According to r2SCAN+rVV10//rev-vdW-DF2, N2O(ads) → N2(ads) + O(ads) on Ru(0001) with 2.9 nm⁻² of preadsorbed trimethylenemethane (1.02 nm² cell, tmm: trimethylenemethane) (remark: not checked against measurements) has a reaction energy relative to isolated adsorbed species, without coadsorbate interactions of -2.68 eV.

At the DFT (r2SCAN) level, the Be–O complex (Be(Si)–O(i)) in 4H-SiC (energetically preferred configuration in each charge state) (remark: its two charges lie on unlike sites or axes; not checked against measurements) shows a (0/-) acceptor level above the valence band of 0.86 eV, a pressure coefficient of ε(0/-1) − EV of 21 meV/GPa and a pressure coefficient of EC − ε(0/-1) of -19 meV/GPa.

At the RPBE//r2SCAN+rVV10 level, initially bare Ag(111), after adsorbing 13.9 F per nm² (0.86 nm² cell) (remark: a rebuilt layer, which a real surface needn't reach; r2SCAN+rVV10 missed its lab check on level shifts) shows an E_vac − EF of 5.33 eV and a change in surface work function compared with the surface before modification of 1.06 eV.

According to rev-vdW-DF2, an ordered monolayer of the alcohol C4H10O (R-OH → RO* + H*, R = butyl, H* on a surface anion) on unpassivated (110) face of rutile-structured TiO2 (remark: this kind of calculation missed its lab check; sensitive to the slab's thickness; at one density or more, not every molecule is bonded to the surface; at one density or more, protons moved, so the layer isn't quite the equation's product) has an optimal packing density among 2.61, 3.49 and 5.23 (lowest energy per molecule) of 3.49 molecules/nm².

At the PBEsol ΔSCF on r2SCAN+rVV10 geometries level, an N atom (in C4H12HfN2; bonded to 2 C and Hf, and to Ga of the surface) of the adsorbed product of the step O-H* + O-Hf(NMe2)3* → (O)2Hf(NMe2)2* + HNMe2 (earlier: Hf(NMe2)4 binds at O-H and loses NMe2 as HNMe2) on amorphous InGaZnO4 surface at a coverage of 6.9 OH per nm² (at a coverage of 0.86/nm²) (remark: its lab check passed, but had no case like this; one small patch, and a learned potential made the glass; the surface is metastable, as it has a lower form; the product may have lower forms) shows a N 1s binding energy (referenced to the vacuum level of the adsorbate-free surface, calibrated to one measured line) of 403.27 eV.

At the r2SCAN+rVV10 level, (Si, C)-codoped Al0.75Sc0.25N in the layered hexagonal structure (buckling fixed at zero, 2.08% cation and 2.08% anion substitution, respectively) (fully relaxed, single Al35Sc12SiCN47 SQS) (remark: the same calculation in HSE06 missed its lab check) shows a calculated energy band gap (counting any defect levels) of 2.13 eV.

According to optB88-vdW//rev-vdW-DF2, Al(acac)(CH3) on the Al-terminated Ni2Al3(10-11) surface (acac: acetylacetonate) (remark: the same calculation in rev-vdW-DF2 missed its lab check) has a formation energy taking Al(s), CH4(g), H2O(g) and H2(g) as the reference states of 1.34 eV.

According to DFT (r2SCAN), the (10-10) face of hexagonal BeO (#186) (wurtzite (B4), 18.7 Å slab model, geometry optimized in the 1×1 surface cell, cleavage between layers separated by 1.56 Å, Be and O in each of the two surface layers, O atom nearest the vacuum) has an outward displacement from the ideal bulk position of -0.05 Å, an in-plane shift Δr∥ from the bulk lattice site of 0.40 Å, a Bader charge of -1.71 e and a nearest O–Be separation of 1.487 Å.

At the r2SCAN+rVV10 level, a Co atom (bonded to 7 C) of intact adsorbed CoCp(CO)2 on clean (100)-oriented MgO surface (at a coverage of 0.71/nm²) shows a shortest Co–C bond of 1.71 Å, a distance from Co to its farthest bonded C neighbor of 2.09 Å and a perpendicular height above the outermost heavy atom of the adsorbate-free substrate of 3.4 Å.

According to r2SCAN+rVV10, a 8-cation-layer (10-10) free-standing slab of La2O3 in the hexagonal P-3m1 phase (pristine surface, indexed using lattice parameters 3.9, 3.9 and 6.1 Å) (remark: not checked against measurements) has a vertical distance from cation layer 1 to cation layer 2, counted from the face where the vacuum level is higher of 3.347 Å, a vertical distance from cation layer 2 to cation layer 3, counted from the face where the vacuum level is higher of 3.439 Å, a vertical distance from cation layer 3 to cation layer 4, counted from the face where the vacuum level is higher of 3.400 Å, a vertical distance from cation layer 4 to cation layer 5, counted from the face where the vacuum level is higher of 3.407 Å, a vertical distance from cation layer 5 to cation layer 6, counted from the face where the vacuum level is higher of 3.400 Å and a vertical distance from cation layer 6 to cation layer 7, counted from the face where the vacuum level is higher of 3.438 Å.

According to B3LYP-D4/C-PCM, the second transition structure for HO2⁻ oxidation of the Si-Si bond in water, SiH2(SiH3)-SiH3 cluster model of silicon (4 further explicit waters, etchant at 1 mol/L, multistep oxidation; at this point: Si-O forms, Si-Si breaks, O-O breaks and H transfer) has a Si–Si(leaving group) distance of 2.500 Å, an imaginary frequency magnitude of 378 cm^-1, a length of the forming Si–O bond of 2.632 Å and a ∠(forming bond, bond to LG) of 40 deg.

According to r2SCAN ΔSCF on r2SCAN+rVV10 geometries, a C atom (bonded to H, 2 C and Zr; one of 5 alike) of intact adsorbed ZrCp(NMe2)3 on dried amorphous SiO2 surface with strained, exposed Si and a free OH density of 1.4 nm⁻² (at a coverage of 0.69/nm²) (remark: its lab check passed, but had no case like this; one small patch, and a learned potential made the glass; the surface is metastable, as it has a lower form; partly dissociated, with a bond stretched by over 18%; at best metastable, as a reacted form is lower) has a C 1s binding energy (referenced to the vacuum level of the adsorbate-free surface, calibrated to one measured line) of 291.17 eV.